DFT results

GaGeO<sub>3</sub> (space group P-31m, No. 162)
functional: r²SCAN
high-frequency dielectric constant ε<sub>∞</sub>: 3.71
ε<sub>ion</sub>: 5.40
refractive index n: 1.93
birefringence: 0.077
normal-incidence reflectance below the band gap: 0.100
electronic part of the polarisability (α<sub>el</sub>): 7.04 Å³ per formula unit

BiAlO<sub>3</sub> (space group Pmc2<sub>1</sub>, No. 26)
functional: r²SCAN
elastic constant C<sub>11</sub>: 284 GPa
elastic constant C<sub>12</sub>: 107 GPa
elastic constant C<sub>13</sub>: 79.5 GPa
elastic constant C<sub>22</sub>: 175 GPa
elastic constant C<sub>23</sub>: -20.6 GPa
elastic constant C<sub>33</sub>: 153 GPa

La2BiCuS5 (space group Pnma)
functional: r²SCAN
static relative permittivity: 27.8

CaNi<sub>3</sub>(P<sub>2</sub>O<sub>7</sub>)<sub>2</sub> (space group P2<sub>1</sub>/c, No. 14)
functional: r2SCAN+U and HSE06
high-frequency dielectric constant ε<sub>∞</sub>: 2.95
ε<sub>ion</sub>: 4.64
refractive index n: 1.72
birefringence: 0.024
normal-incidence reflectance below the band gap: 0.070
electronic part of the polarisability (α<sub>el</sub>): 22.7 Å³ per formula unit